DFT results

Task: estimate the DFT (r2SCAN) result for Cd3Ag2Hg10Te15 [P1] (far pair).
Answer: minimum distance between the two silver atoms 7.983 angstrom